Calculated properties

| crystal | system | functional | remark | result |
|---|---|---|---|---|
| initially clean Ru(10-10) after adsorption of 4.4 I atoms per nm² | cell area 0.92 nm² | r²SCAN+rVV10 | from a provisional projection; r2SCAN+rVV10's magnetism here may be an artefact | ⟨ICOHP⟩ of I–Ru bonds, added I bound to 2 Ru -2.30 eV; average I–Ru ICOBI of added I atoms coordinated to 2 Ru 0.42 |
| a-Ga2O3 | O atom (bonded to 3 Ga; 2.91 Å from the defect) at an O vacancy (charge +2; the missing O was bonded to 3 Ga; nearest metals Ga at 2.1 Å, Ga at 2.1 Å, Ga at 2.2 Å, Ga at 3.1 Å and Ga at 3.1 Å) | DFT (r2SCAN) | not checked against measurements; a learned potential made the glass; without the cell's charged background, about 0.2 eV higher per unit of positive charge; with the core hole its sign may differ | ΔE_B(O 1s, initial state) with respect to the pristine-film O average 0.32 eV; defect-induced initial-state shift in the O 1s binding energy of the same atom 0.43 eV |
| AlN | vanadium replacing Al, charge -1, spin 3/2, about C1 symmetry, nucleus: Al with 4 N at 1.86 to 1.91 Å, 3.03 Å from the atom with the most spin | PBEsol on HSE06 geometries | the sign means little, as η is near 1 | aluminum-27 nuclear quadrupole coupling eQV_zz/h -1.27 MHz |
| bare Mo(110) | surface Mo atom (bonded to 10 Mo, and to C of the adsorbate; level with the adsorbate-free surface's top heavy atom; one of 3 alike) beside intact adsorbed Mo(C6H6)2, coverage 0.89 per nm² | PBEsol ΔSCF on r²SCAN+rVV10 geometries | its lab check passed, but had no case like this; partly dissociated, with a bond stretched by over 18% | Mo 3d5/2 binding energy (referenced to the Fermi level, calibrated to one measured line) 227.76 eV; ΔE_B(Mo 3d5/2) relative to the substrate line -0.13 eV |
| SrTiO3 (amorphous) | reaction Sr-O + HCl → Sr-Cl + H-O of one molecule with one Sr-O bond, one 2.44 Å Sr–O bond selected for low product energy, attacked Sr with 7 O neighbours, leaving O with 1 Ti and 3 Sr neighbours at 100°, 105° and 111° to the bond | PBE0-D3(BJ) on r²SCAN+rVV10 geometries | a learned potential made the glass | computed E_g(Γ) before the molecule arrives 5.25 eV |
| H-covered InN(0001)-2×2 with N adatoms | reaction B(C2H5)3(g) + H* → B(C2H5)2* + C2H6(g) (exchange with a surface group; the molecule's C atom bonds to the surface group's H atom, and the rest of the molecule stays on the surface) at a surface N adatom, 1.30 nm² cell | r²SCAN+rVV10 | - | d(C–H) at the TS (bond formed) 1.43 angstrom; TS bond length of the B–C bond that is cleaved 1.86 angstrom; TS bond length of the N–H bond that is cleaved 1.31 angstrom; lower bound on the size of the imaginary frequency along the reaction coordinate at the TS 1261 cm^-1 |
| amorphous In-Zn-O with In:Zn = 1:3 | Zn atom (bonded to 4 O; 3.19 Å from the defect) at an O vacancy holding one H (charge -1; as H on metal; the missing O was bonded to 1 In and 3 Zn; nearest metals Zn at 1.3 Å, In at 2.0 Å, Zn at 2.1 Å, Zn at 2.3 Å and Zn at 3.1 Å) | HSE06 on r²SCAN geometries | such values missed their lab check; a learned potential made the glass; it may ionize in a larger cell; metals trap two of the electrons, and in HSE06 such forms are almost never as stable as charge +1 | ⁶⁷Zn quadrupole coupling constant (C_Q) 27.4 MHz |
| gaseous GaMe2(O2CH) | name: (formato)dimethylgallium | binary-encounter-Bethe (BEB) theory on G0W0 levels//ωB97X-D3(BJ) | not checked against measurements | total electron-impact ionization cross section Q_ion(100 eV) 14.2 Å²; total electron-impact ionization cross section Q_ion(200 eV) 11.9 Å²; total electron-impact ionization cross section Q_ion(500 eV) 7.39 Å²; total electron-impact ionization cross section Q_ion(1000 eV) 4.63 Å² |
| gaseous BMe2(NSi2H6) | name: (disilylamino)dimethylborane | binary-encounter-Bethe (BEB) theory on G0W0 levels//ωB97X-D3(BJ) | not checked against measurements | electron energy at the peak of the ionisation cross section 68 eV |
| bare Cu2O(111) | reaction TiCl4 → TiCl3* + Cl* (dissociative adsorption), simulation cell of area 1.24 nm² | rev-vdW-DF2//r²SCAN+rVV10 | not checked against measurements | reaction energy referenced to the separated reactants, for the most favorable site found -3.01 eV |
| Si | pair made of a Ni interstitial and a substitutional As dopant (Ni_{i}–As_{Si}), spin magnetic moments of 0 and 1 μB in charge states +1 and 0, respectively | hybrid DFT (HSE06) | the pair isn't bound at some charges; depends on the cell's size; such values missed their lab check | Franck–Condon relaxation energy in charge state +1 after a vertical transition from charge state 0 0.01 eV; Huang-Rhys parameter for charge state +1, from the relaxed geometry of charge state 0 0.56; effective vibrational energy ħΩ of the charge +1 state along the +1/0 configuration coordinate 20 meV; Franck–Condon relaxation energy in charge state 0 after a vertical transition from charge state +1 0.01 eV; Huang-Rhys parameter for charge state 0, from the relaxed geometry of charge state +1 0.53; effective vibrational energy ħΩ of the charge 0 state along the +1/0 configuration coordinate 20 meV |
| Si3≡Si• dangling bond near the SiO2/Si(001) interface, model 3 | 0.8 Å into the Si from interface 2, total charge 0, reaction: Si• + HCl → Si-Cl + H | r²SCAN + harmonic transition-state theory | one path at one site in one model; the released atom ends up bonded, not free; may include a change elsewhere in the stack; only H's modes are counted; no tunnelling; not checked against measurements | reverse-rate isotope ratio, H over D, at T = 125 °C 1.7; reverse-rate isotope ratio, H over D, at T = 400 °C 1.5 |